At the TM level, L12 PtNi3 (+2% biaxial (111) strain at constant perpendicular cell length) shows a magnetization M of 0.66 Bohr magnetons per atom. Experimentally, unstrained PtNi3 (Cu3Au type (L1_2), ordered, Pm-3m) has a saturation moment per atom of 0.38 μB (annealed, ordered; extrapolated to 0 K).
At the rSCAN level, intermetallic Ti2FeIr in No. 123 shows a magnetization M of 0.19 Bohr magnetons per atom.
According to AM05, In2PbFeCl6 (indium lead iron chloride) in No. 148 has a magnetization M of 0.40 Bohr magnetons per atom.
At the DFT-r2SCAN level, VW3Se6Te2 in No. 187 shows a magnetization M of 0.08 Bohr magnetons per atom.
At the DFT-PBEsol level, intermetallic NbTiCo10 in No. 148 shows a magnetization M of 0.87 Bohr magnetons per atom.
At the DFT-HSE06 level, BaLaFeO4 (barium lanthanum iron oxide) in No. 107 shows a magnetization M of 0.71 Bohr magnetons per atom.
According to SOGGA, CsMoSO6 in No. 149 has a magnetization M of 0.03 Bohr magnetons per atom.
According to TM, V4S6TeSe in No. 1 has a magnetization M of 0.29 Bohr magnetons per atom.